Computed values

- amorphous ternary oxide containing indium and gallium in a mole ratio of 1 to 2, In atom (neighbours O at 1.99, 2.04 and 2.10 Å; nearest metal Ga at 2.82 Å; 2.17 Å from the defect) with the most spin in its sphere at an O vacancy (charge +1; the missing O was bonded to 1 In and 2 Ga; nearest metals Ga at 1.5 Å, Ga at 2.1 Å, In at 2.2 Å, Ga at 3.4 Å and Ga at 3.4 Å): r²SCAN (remark: a learned potential made the glass; this form is never the stable one in HSE06) s-like net spin within the atom's PAW radius 0.055 electrons, on-site p spin magnetisation within the PAW radius 0.088 electrons, nd↑ − nd↓ in the atom's PAW sphere 0.009 electrons
- tetragonal ZrO2 in P42/nmc with Al at 3.12% and Sc at 3.12% of the cation sites and O vacancies at 1.56% of the O sites for charge neutrality, relaxed lattice parameters and positions (zero stress), one Zr30AlScO63 SQS, no configurational averaging: r2SCAN+rVV10 O effective coordination number 3.3, average bond length lav of O 2.138 Å
- absorbed moisture (a single H2O, molecular or as two -OH groups) in InGaZnO4 quenched to the amorphous state at 3 K/ps, at a site beside a void where it rests at charge 0 as a whole molecule, with O bonded to Zn at 2.08 Å, Fermi level at the conduction band minimum, against water vapour: HSE06 (relaxed in HSE06) (remark: a learned potential made the glass; not checked against measurements, and a related check on crystals missed; without dispersion; one site in one model) defect formation energy E^f[X^q] for q = 0 -0.12 eV
- polar orthorhombic (Pca21) Hf0.5Zr0.5O2 with Ti on 6.25% of the cation sites, (111) film at 0% biaxial strain, one quasi-random Hf15Zr15Ti2O64 cell, lowest unconstrained path found for polarization reversal in 32 formula units: r²SCAN (remark: not checked against measurements) barrier height for polarization switching 43.4 meV per formula unit
- N2O adsorbed on Si(100)-(2×1), with one H on each dimer atom, coverage 0.85 per nm², intact: r2SCAN+rVV10 (remark: at best metastable, as a reacted form is lower in r2SCAN+rVV10) surface deformation energy 0.00 eV, energy cost of distorting the adsorbate from its free geometry to its adsorbed geometry 0.00 eV, adsorbate-surface interaction energy E_int at the adsorbed geometry -0.18 eV, nonlocal dispersion component of E_ads -0.12 eV, ΔZPVE upon adsorption 0.01 eV, highest harmonic vibrational frequency of the adsorbate 2339 cm-1
- baddeleyite (ZrO2), defect pair of an interstitial F atom and an interstitial H atom, charge -1, spin 1/2, about C1 symmetry, nucleus: Zr with 7 O at 2.06 to 2.23 Å, 3.42 Å from the atom with the most spin: HSE06 (remark: hardly checked against measurements for such a metal; this charge is never the stable one; much of the isotropic part may be the PAW potential's error; the isotropic part is numerically unsure by about 3 MHz; the orbital term is left out, and may be large; the isotropic part lacks core polarization) ⁹¹Zr isotropic hyperfine coupling constant -5.53 MHz
- amorphous ternary oxide containing gallium and zinc in a mole ratio of 1 to 2, O atom (neighbours Ga at 1.83 Å (which has 3 O), Ga at 1.85 Å (4 O), Zn at 1.92 Å (4 O); 2.79 Å from the defect) at an O vacancy (charge +1; the missing O was bonded to 1 Ga and 3 Zn; nearest metals Ga at 1.6 Å, Zn at 2.0 Å, Zn at 2.2 Å, Zn at 2.3 Å and Zn at 3.2 Å): LAK on r2SCAN geometries (remark: a learned potential made the glass; this form is never the stable one in HSE06) s-like net spin within the atom's PAW radius 0.007 electrons, on-site p spin magnetisation within the PAW radius 0.042 electrons
- HCl adsorbed on fluorinated monoclinic HfO2(001) with 7.6 bridging F per nm², coverage 0.95 per nm², reacted: split into Cl (on Hf) and H (on O), 1 Cl-H bond opened: RPBE-D3//r2SCAN+rVV10 (remark: not checked against measurements; one of several forms of this termination; the surface is metastable, as it has a lower form) reaction energy for chemisorption from the gas, with reaction at the surface (negative = exothermic) -1.04 eV
- zinc-blende BP, interstitial Ni atom, 1e20 neutral defects per cm³ at 300 K, in the relaxation time approximation: HSE06 (partly with r2SCAN force constants) + T-matrix and Boltzmann transport (remark: the same calculation in r2SCAN missed its lab check) frequency below which phonons contribute 50% of κL 6.6 THz, phonon mean free path at 50% cumulative thermal conductivity 160 nm
- lone magnesium atom on a free-standing one-layer 1T-SnS2 membrane with one missing S atom in the top face: RPBE on r2SCAN+rVV10 geometries (remark: not checked against measurements; a lower state that displaces an atom of the sheet isn't counted) ΔE‡ for passage through the sheet from the most stable site 2.21 eV
- a-TiO2 with a surface OH coverage of 4.1 per nm², reaction Ru(PhEt)(Et-chd) → Ru(PhEt)* + Et-chd (Ru(PhEt)(Et-chd) = (1-ethyl-1,4-cyclohexadiene)(ethylbenzene)ruthenium), slab cell with a surface area of 1.46 nm²: r2SCAN+rVV10 (remark: its electronic state is in doubt; may be too low, as electrons probably enter the slab's coarsely sampled conduction band; one patch of a glass that a learned potential made) Bader net atomic charge of the reacting O at the saddle point -1.26 e, Bader net atomic charge of the reacting Ru at the saddle point 0.74 e
- amorphous ternary oxide containing indium and zinc in a mole ratio of 1 to 3, O atom (bonded to 1 In and 3 Zn; 3.34 Å from the defect) at an O vacancy (charge 0; the missing O was bonded to 3 In and 1 Zn; nearest metals In at 2.0 Å, In at 2.0 Å, In at 2.7 Å, Zn at 2.7 Å and Zn at 2.9 Å): LAK on r2SCAN geometries (remark: such values missed their lab check; a learned potential made the glass; it may ionize in a larger cell) ¹⁷O quadrupolar coupling constant C_Q -2.21 MHz
- Si dangling bond with three Si back-bonds near the SiO2/Si0.75Ge0.25(001) interface, the Si0.75Ge0.25 strained to Si, 0.8 Å into the Si0.75Ge0.25 from interface 2, total charge -1, reaction: Si-H + H in a bond of the channel → bare Si + H2: HSE06 (remark: one path at one site in one model; the bonds that change differ from those named; this method missed its lab check) energy of the transition state relative to the neutral dangling bond alone, H2 in the gas and an electron at the conduction edge of Si0.75Ge0.25 0.98 eV
- bare, unpassivated (10-10) AlN, O atom (in ClMoO2; bonded to Mo, and to Al of the surface) of reacted MoO2Cl2 (split into ClMoO2 (on Al and N) and Cl (on Al)), surface concentration Γ = 1.08 nm⁻²: r2SCAN ΔSCF on r2SCAN+rVV10 geometries (remark: not checked against measurements; other products may be lower) O 1s core-level shift with respect to Mo-bound O in gaseous MoO2Cl2 -3.19 eV, initial-state contribution to the O 1s core-level shift relative to O bonded to Mo in gas-phase MoO2Cl2 -1.92 eV, final-state component ΔE_final of the O 1s shift from O bonded to Mo in MoO2Cl2 gas -1.27 eV
- single Cu adatom at a B-type step on Cu(111) with Al in every other edge site: PBEsol (remark: the same calculation in r2SCAN+rVV10 missed its lab check on metal adatoms; the added element's arrangement is assumed) step-foot adsorption energy, E_ads = E(slab+atom) − E(slab) − E(atom) -3.793 eV
- the aqueous cleavage of the Si-O bond of Si(OH)2-O in the ring Si(OH)2O(SiH2O)3 (a cluster model of SiO2) by water (helped by H3PO4), 3 further explicit waters, etchant at 1 mol/L, an alternative to the lowest path found, associative path: ωB97M-V/SMD//B3LYP-D4 (remark: this method missed its lab check) largest free energy barrier at 25 °C measured from the reactants or any preceding minimum 93.9 kJ mol⁻¹
- gaseous tBuCOOH, name: pivalic acid: binary-encounter-Bethe (BEB) theory on Hartree-Fock orbitals with an ωB97M-V threshold total electron-impact ionization cross section at the peak 14.5 Å²
- orthorhombic Rb2Au3Tl [Pmma], r2SCAN-optimized geometry with lattice parameters a < b < c: HSE06 ⟨vF⟩ 7.43 ×10⁵ m/s
- OH/C49-TiSi2(021) (Si-terminated, a < c < b): rev-vdW-DF2 (remark: this method missed its lab check) ΔEf [H2O(g)/H2(g) reference] -1.34 eV
- transition state in the aqueous cleavage of the Ga-O bond of [Ga(OH)3-OSi(OH)3]⁻ (a cluster model of a silicate of Ga) by water, 3 further explicit waters, in pure water, hydrolysis; at this point: Ga-O breaks: B3LYP-D4/C-PCM Ga–O_LG distance (LG: leaving group) 2.658 Å, magnitude of the imaginary wavenumber 99 cm-1
- the reaction CH3CH(CH3)NCH* → CH3CH(CH3)NC* + H* on Ni(111): rev-vdW-DF2 (remark: not checked against measurements) ΔE of reaction with adsorbates at infinite separation -0.18 eV
- TiBr4* → TiBr3* + Br* on N/Ti-terminated TiN(100): rev-vdW-DF2 Ti–Br distance in the transition state, breaking bond 4.06 Å, magnitude of the imaginary frequency at the transition state in the rigid-slab approximation 27 cm-1, Q_ads^TS (Bader, net) -0.85 e, change in forward activation energy on including zero-point energy -0.01 eV
- alpha-quartz SiO2, O-site Br, total magnetization (μB): 0 for q = +1, 1 for q = 0: r²SCAN (remark: this method missed its lab check) trap level Et − Ev (+/0) 4.57 eV, trap depth Ec − Et (+/0) 2.04 eV
- ZrO2:Ti (Pca2₁, Ti on 6.25% of cation sites), coherent with the (111) plane of the polar phase at -3% biaxial strain, in its own most stable orientation, one SQS supercell (Zr30Ti2O64): r2SCAN+rVV10 Ti effective coordination number 6.2, average bond length lav of Ti 2.012 Å, Zr effective coordination number 6.7, average bond length lav of Zr 2.122 Å, O effective coordination number 3.4, average bond length lav of O 2.112 Å